Computed values

Formula & Symmetry & Case & Method & Remark & Result \\
\hline
TbCuPb & P63mc & electrons & r²SCAN with spin–orbit coupling & The undoped crystal's own electrons and holes change the coefficient by 10 μV/K or more up to 10²¹ per cm³ at 300 K, up to 10²¹ at 600 K and up to 10²¹ at 900 K, and the second set's often at heavier doping and lower temperature too. Those values hang on the overlap, and on giving electrons and holes the same relaxation time. r2SCAN can close a real gap. In the DFT code and without spin-orbit coupling, HSE06 gives these bands no gap & Seebeck coefficient S at T = 600 K and doping concentration 1e+18 cm⁻³ -28 μV/K; Seebeck coefficient S at T = 600 K and doping concentration 1e+19 cm⁻³ -28 μV/K; Seebeck coefficient S at T = 600 K and doping concentration 1e+20 cm⁻³ -29 μV/K; Seebeck coefficient S at T = 600 K and doping concentration 1e+21 cm⁻³ -31 μV/K \\
cubic YOF & F$\bar{4}$3m & electrons in the conduction band & r²SCAN with spin–orbit coupling & - & Seebeck coefficient S at T = 600 K and doping concentration 1e+18 cm⁻³ -776 μV/K; Seebeck coefficient S at T = 600 K and doping concentration 1e+19 cm⁻³ -578 μV/K; Seebeck coefficient S at T = 600 K and doping concentration 1e+20 cm⁻³ -381 μV/K; Seebeck coefficient S at T = 600 K and doping concentration 1e+21 cm⁻³ -193 μV/K \\
zircon ErVO$_{4}$ & - & hole transport & r²SCAN with spin–orbit coupling & - & Seebeck coefficient S at T = 600 K and doping concentration 1e+18 cm⁻³ 819 μV/K; Seebeck coefficient S at T = 600 K and doping concentration 1e+19 cm⁻³ 621 μV/K; Seebeck coefficient S at T = 600 K and doping concentration 1e+20 cm⁻³ 423 μV/K; Seebeck coefficient S at T = 600 K and doping concentration 1e+21 cm⁻³ 234 μV/K \\
InGa7O12 & P-1 & electrons & r²SCAN with spin–orbit coupling & - & Seebeck coefficient S at T = 600 K and doping concentration 1e+18 cm⁻³ -409 μV/K; Seebeck coefficient S at T = 600 K and doping concentration 1e+19 cm⁻³ -218 μV/K; Seebeck coefficient S at T = 600 K and doping concentration 1e+20 cm⁻³ -73 μV/K \\
rhombohedral LaGaO3 & R-3c & electrons & HSE06 with spin–orbit coupling & - & Seebeck coefficient S at T = 600 K and doping concentration 1e+18 cm⁻³ -486 μV/K; Seebeck coefficient S at T = 600 K and doping concentration 1e+19 cm⁻³ -291 μV/K; Seebeck coefficient S at T = 600 K and doping concentration 1e+20 cm⁻³ -119 μV/K \\
ScSbSe$_{3}$ & P2$_{1}$/m & hole transport & HSE06 with spin–orbit coupling & - & Seebeck coefficient S at T = 600 K and doping concentration 1e+18 cm⁻³ 514 μV/K; Seebeck coefficient S at T = 600 K and doping concentration 1e+19 cm⁻³ 317 μV/K; Seebeck coefficient S at T = 600 K and doping concentration 1e+20 cm⁻³ 136 μV/K; Seebeck coefficient S at T = 600 K and doping concentration 1e+21 cm⁻³ 36 μV/K \\
ordered Sr$_{0.75}$Ca$_{0.25}$F$_{2}$ & I4/mmm & electrons in the conduction band & r²SCAN with spin–orbit coupling & - & Seebeck coefficient S at T = 600 K and doping concentration 1e+18 cm⁻³ -506 μV/K; Seebeck coefficient S at T = 600 K and doping concentration 1e+19 cm⁻³ -310 μV/K; Seebeck coefficient S at T = 600 K and doping concentration 1e+20 cm⁻³ -133 μV/K \\
alpha-lithium amidoborane (LiBNH$_{5}$) & - & hole transport & r²SCAN with spin–orbit coupling & - & Seebeck coefficient S at T = 600 K and doping concentration 1e+18 cm⁻³ 782 μV/K; Seebeck coefficient S at T = 600 K and doping concentration 1e+19 cm⁻³ 583 μV/K; Seebeck coefficient S at T = 600 K and doping concentration 1e+20 cm⁻³ 385 μV/K; Seebeck coefficient S at T = 600 K and doping concentration 1e+21 cm⁻³ 188 μV/K \\
C9H7NaO7 & P-1 & electrons & r²SCAN with spin–orbit coupling & The electrons are so heavy that they may hop rather than move in bands, which the calculation assumes & Seebeck coefficient S at T = 600 K and doping concentration 1e+18 cm⁻³ -752 μV/K; Seebeck coefficient S at T = 600 K and doping concentration 1e+19 cm⁻³ -553 μV/K; Seebeck coefficient S at T = 600 K and doping concentration 1e+20 cm⁻³ -354 μV/K; Seebeck coefficient S at T = 600 K and doping concentration 1e+21 cm⁻³ -147 μV/K \\
ZrCoP & Pnma & electrons in the conduction band & HSE06 with spin–orbit coupling & - & Seebeck coefficient S at T = 600 K and doping concentration 1e+18 cm⁻³ -25 μV/K; Seebeck coefficient S at T = 600 K and doping concentration 1e+19 cm⁻³ -26 μV/K; Seebeck coefficient S at T = 600 K and doping concentration 1e+20 cm⁻³ -33 μV/K; Seebeck coefficient S at T = 600 K and doping concentration 1e+21 cm⁻³ -47 μV/K \\
SrTi2O5 & C2 & electrons & HSE06 with spin–orbit coupling & - & Seebeck coefficient S at T = 600 K and doping concentration 1e+18 cm⁻³ -596 μV/K; Seebeck coefficient S at T = 600 K and doping concentration 1e+19 cm⁻³ -398 μV/K; Seebeck coefficient S at T = 600 K and doping concentration 1e+20 cm⁻³ -208 μV/K; Seebeck coefficient S at T = 600 K and doping concentration 1e+21 cm⁻³ -67 μV/K \\
FeGeS & P2$_{1}$/c & hole transport & r²SCAN with spin–orbit coupling & The undoped crystal's own electrons and holes change the coefficient by 10 μV/K or more up to 10¹⁹ per cm³ at 600 K and up to 10²⁰ at 900 K, and the second set's often at heavier doping and lower temperature too. Those values, of which some even have their sign reversed, hang on the gap, and on giving electrons and holes the same relaxation time. r2SCAN usually makes a gap too narrow & Seebeck coefficient S at T = 600 K and doping concentration 1e+18 cm⁻³ -162 μV/K; Seebeck coefficient S at T = 600 K and doping concentration 1e+19 cm⁻³ 248 μV/K; Seebeck coefficient S at T = 600 K and doping concentration 1e+20 cm⁻³ 422 μV/K; Seebeck coefficient S at T = 600 K and doping concentration 1e+21 cm⁻³ 232 μV/K \\
Zn2SiO4 & I-42m & holes & r²SCAN with spin–orbit coupling & - & Seebeck coefficient S at T = 600 K and doping concentration 1e+18 cm⁻³ 742 μV/K; Seebeck coefficient S at T = 600 K and doping concentration 1e+19 cm⁻³ 544 μV/K; Seebeck coefficient S at T = 600 K and doping concentration 1e+20 cm⁻³ 348 μV/K; Seebeck coefficient S at T = 600 K and doping concentration 1e+21 cm⁻³ 169 μV/K \\
Cu$_{2}$InGaS$_{4}$ & I$\bar{4}$ & hole transport & r²SCAN with spin–orbit coupling & The undoped crystal's own electrons and holes change the coefficient by 10 μV/K or more up to 10¹⁹ per cm³ at 900 K, and the second set's often at heavier doping and lower temperature too. Those values hang on the gap, and on giving electrons and holes the same relaxation time. r2SCAN usually makes a gap too narrow. HSE06 gives these bands a gap of 1.67 eV & Seebeck coefficient S at T = 600 K and doping concentration 1e+18 cm⁻³ 715 μV/K; Seebeck coefficient S at T = 600 K and doping concentration 1e+19 cm⁻³ 521 μV/K; Seebeck coefficient S at T = 600 K and doping concentration 1e+20 cm⁻³ 326 μV/K; Seebeck coefficient S at T = 600 K and doping concentration 1e+21 cm⁻³ 149 μV/K \\
Dy2O3 & P-3m1 & electrons & r²SCAN with spin–orbit coupling & - & Seebeck coefficient S at T = 600 K and doping concentration 1e+18 cm⁻³ -619 μV/K; Seebeck coefficient S at T = 600 K and doping concentration 1e+19 cm⁻³ -421 μV/K; Seebeck coefficient S at T = 600 K and doping concentration 1e+20 cm⁻³ -231 μV/K; Seebeck coefficient S at T = 600 K and doping concentration 1e+21 cm⁻³ -103 μV/K \\
Na$_{3}$SbO$_{4}$ & P2/c & electrons in the conduction band & HSE06 with spin–orbit coupling & - & Seebeck coefficient S at T = 600 K and doping concentration 1e+18 cm⁻³ -466 μV/K; Seebeck coefficient S at T = 600 K and doping concentration 1e+19 cm⁻³ -272 μV/K; Seebeck coefficient S at T = 600 K and doping concentration 1e+20 cm⁻³ -106 μV/K \\
melilite-type Na$_{2}$ZnV$_{2}$O$_{7}$ & - & electrons in the conduction band & r²SCAN with spin–orbit coupling & The electrons are so heavy that they may hop rather than move in bands, which the calculation assumes & Seebeck coefficient S at T = 600 K and doping concentration 1e+18 cm⁻³ -830 μV/K; Seebeck coefficient S at T = 600 K and doping concentration 1e+19 cm⁻³ -631 μV/K; Seebeck coefficient S at T = 600 K and doping concentration 1e+20 cm⁻³ -433 μV/K; Seebeck coefficient S at T = 600 K and doping concentration 1e+21 cm⁻³ -230 μV/K \\
chalcopyrite CuAlTe$_{2}$ & - & electrons in the conduction band & r²SCAN with spin–orbit coupling & - & Seebeck coefficient S at T = 600 K and doping concentration 1e+18 cm⁻³ -670 μV/K; Seebeck coefficient S at T = 600 K and doping concentration 1e+19 cm⁻³ -472 μV/K; Seebeck coefficient S at T = 600 K and doping concentration 1e+20 cm⁻³ -282 μV/K; Seebeck coefficient S at T = 600 K and doping concentration 1e+21 cm⁻³ -120 μV/K \\
Sr2Ca3P4 & P21/c & electrons & HSE06 with spin–orbit coupling & - & Seebeck coefficient S at T = 600 K and doping concentration 1e+18 cm⁻³ -755 μV/K; Seebeck coefficient S at T = 600 K and doping concentration 1e+19 cm⁻³ -556 μV/K; Seebeck coefficient S at T = 600 K and doping concentration 1e+20 cm⁻³ -357 μV/K; Seebeck coefficient S at T = 600 K and doping concentration 1e+21 cm⁻³ -155 μV/K \\
Cu$_{4}$SiP$_{8}$ & I4$_{1}$/a & hole transport & r²SCAN with spin–orbit coupling & The undoped crystal's own electrons and holes change the coefficient by 10 μV/K or more up to 10¹⁸ per cm³ at 900 K, and the second set's often at heavier doping and lower temperature too. Those values hang on the gap, and on giving electrons and holes the same relaxation time. r2SCAN usually makes a gap too narrow. HSE06 gives these bands a gap of 1.91 eV & Seebeck coefficient S at T = 600 K and doping concentration 1e+18 cm⁻³ 714 μV/K; Seebeck coefficient S at T = 600 K and doping concentration 1e+19 cm⁻³ 516 μV/K; Seebeck coefficient S at T = 600 K and doping concentration 1e+20 cm⁻³ 318 μV/K; Seebeck coefficient S at T = 600 K and doping concentration 1e+21 cm⁻³ 129 μV/K \\
CH$_{3}$CsN$_{2}$O & P2$_{1}$2$_{1}$2$_{1}$ & hole transport & HSE06 with spin–orbit coupling & The holes are so heavy that they may hop rather than move in bands, which the calculation assumes & Seebeck coefficient S at T = 600 K and doping concentration 1e+18 cm⁻³ 789 μV/K; Seebeck coefficient S at T = 600 K and doping concentration 1e+19 cm⁻³ 591 μV/K; Seebeck coefficient S at T = 600 K and doping concentration 1e+20 cm⁻³ 393 μV/K; Seebeck coefficient S at T = 600 K and doping concentration 1e+21 cm⁻³ 199 μV/K \\
N$_{2}$O$_{4}$ & P$\bar{1}$ & electrons in the conduction band & HSE06 with spin–orbit coupling & - & Seebeck coefficient S at T = 600 K and doping concentration 1e+18 cm⁻³ -756 μV/K; Seebeck coefficient S at T = 600 K and doping concentration 1e+19 cm⁻³ -558 μV/K; Seebeck coefficient S at T = 600 K and doping concentration 1e+20 cm⁻³ -360 μV/K; Seebeck coefficient S at T = 600 K and doping concentration 1e+21 cm⁻³ -169 μV/K \\
AuAlTe$_{2}$ & Pccm & electrons in the conduction band & r²SCAN with spin–orbit coupling & - & Seebeck coefficient S at T = 600 K and doping concentration 1e+18 cm⁻³ -449 μV/K; Seebeck coefficient S at T = 600 K and doping concentration 1e+19 cm⁻³ -256 μV/K; Seebeck coefficient S at T = 600 K and doping concentration 1e+20 cm⁻³ -101 μV/K \\
ScAl$_{2}$CON & R$\bar{3}$m & electrons in the conduction band & HSE06 with spin–orbit coupling & - & Seebeck coefficient S at T = 600 K and doping concentration 1e+18 cm⁻³ -625 μV/K; Seebeck coefficient S at T = 600 K and doping concentration 1e+19 cm⁻³ -427 μV/K; Seebeck coefficient S at T = 600 K and doping concentration 1e+20 cm⁻³ -230 μV/K; Seebeck coefficient S at T = 600 K and doping concentration 1e+21 cm⁻³ -69 μV/K \\
MgZnSi$_{2}$As$_{4}$ & I$\bar{4}$ & hole transport & HSE06 with spin–orbit coupling & - & Seebeck coefficient S at T = 600 K and doping concentration 1e+18 cm⁻³ 562 μV/K; Seebeck coefficient S at T = 600 K and doping concentration 1e+19 cm⁻³ 369 μV/K; Seebeck coefficient S at T = 600 K and doping concentration 1e+20 cm⁻³ 207 μV/K; Seebeck coefficient S at T = 600 K and doping concentration 1e+21 cm⁻³ 93 μV/K \\
HoTe$_{3}$ & Cmcm & hole transport & r²SCAN with spin–orbit coupling & The undoped crystal's own electrons and holes change the coefficient by 10 μV/K or more up to 10²¹ per cm³ at 300 K, up to 10²¹ at 600 K and up to 10²¹ at 900 K, and the second set's often at heavier doping and lower temperature too. Those values, of which some even have their sign reversed, hang on the overlap, and on giving electrons and holes the same relaxation time. r2SCAN can close a real gap & Seebeck coefficient S at T = 600 K and doping concentration 1e+18 cm⁻³ -6 μV/K; Seebeck coefficient S at T = 600 K and doping concentration 1e+19 cm⁻³ -6 μV/K; Seebeck coefficient S at T = 600 K and doping concentration 1e+20 cm⁻³ -6 μV/K; Seebeck coefficient S at T = 600 K and doping concentration 1e+21 cm⁻³ -8 μV/K \\
Y4Al4O11 & P1 & electrons & r²SCAN with spin–orbit coupling & - & Seebeck coefficient S at T = 600 K and doping concentration 1e+18 cm⁻³ -696 μV/K; Seebeck coefficient S at T = 600 K and doping concentration 1e+19 cm⁻³ -498 μV/K; Seebeck coefficient S at T = 600 K and doping concentration 1e+20 cm⁻³ -302 μV/K; Seebeck coefficient S at T = 600 K and doping concentration 1e+21 cm⁻³ -123 μV/K \\
ZnGe$_{2}$F$_{6}$ & C2/c & electrons in the conduction band & HSE06 with spin–orbit coupling & - & Seebeck coefficient S at T = 600 K and doping concentration 1e+18 cm⁻³ -789 μV/K; Seebeck coefficient S at T = 600 K and doping concentration 1e+19 cm⁻³ -591 μV/K; Seebeck coefficient S at T = 600 K and doping concentration 1e+20 cm⁻³ -392 μV/K; Seebeck coefficient S at T = 600 K and doping concentration 1e+21 cm⁻³ -194 μV/K \\
ordered CdTe$_{0.25}$Se$_{0.75}$ & R3m & hole transport & HSE06 with spin–orbit coupling & - & Seebeck coefficient S at T = 600 K and doping concentration 1e+18 cm⁻³ 471 μV/K; Seebeck coefficient S at T = 600 K and doping concentration 1e+19 cm⁻³ 275 μV/K; Seebeck coefficient S at T = 600 K and doping concentration 1e+20 cm⁻³ 92 μV/K \\
Rb$_{3}$(CO$_{3}$)F & R$\bar{3}$c & electrons in the conduction band & HSE06 with spin–orbit coupling & - & Seebeck coefficient S at T = 600 K and doping concentration 1e+18 cm⁻³ -498 μV/K; Seebeck coefficient S at T = 600 K and doping concentration 1e+19 cm⁻³ -302 μV/K; Seebeck coefficient S at T = 600 K and doping concentration 1e+20 cm⁻³ -127 μV/K \\
BiIrSe & P213 & holes & HSE06 with spin–orbit coupling & - & Seebeck coefficient S at T = 600 K and doping concentration 1e+18 cm⁻³ 608 μV/K; Seebeck coefficient S at T = 600 K and doping concentration 1e+19 cm⁻³ 411 μV/K; Seebeck coefficient S at T = 600 K and doping concentration 1e+20 cm⁻³ 221 μV/K; Seebeck coefficient S at T = 600 K and doping concentration 1e+21 cm⁻³ 73 μV/K \\
Au$_{2}$SbS$_{2}$ & C2/m & hole transport & HSE06 with spin–orbit coupling & - & Seebeck coefficient S at T = 600 K and doping concentration 1e+18 cm⁻³ 679 μV/K; Seebeck coefficient S at T = 600 K and doping concentration 1e+19 cm⁻³ 482 μV/K; Seebeck coefficient S at T = 600 K and doping concentration 1e+20 cm⁻³ 296 μV/K; Seebeck coefficient S at T = 600 K and doping concentration 1e+21 cm⁻³ 140 μV/K \\